tetradymite (Bi2Te2S) (space group #166), scheme: MBD-FI, parts: layers by HSE06+TS (on r2SCAN+D4's structures) => exfoliation energy in HSE06+TS 15.7 meV/Å²
tetragonal Nb2Te (space group #129), scheme: MBD-FI, parts: layers by HSE06+TS => exfoliation energy in HSE06+TS 67.0 meV/Å²
AlGeTe (space group R-3m), scheme: MBD-FI, parts: layers by HSE06+TS (on r2SCAN+rVV10's structures) => exfoliation energy in HSE06+TS 19.0 meV/Å²
PtTe2 (space group P-3m1), scheme: MBD-FI, parts: layers by HSE06+TS (on r2SCAN+rVV10's structures) => exfoliation energy in HSE06+TS 31.74 meV/Å²
InSbSe3 (space group Cmc21), scheme: MBD-FI, parts: layers by HSE06+TS => exfoliation energy in HSE06+TS 16.9 meV/Å²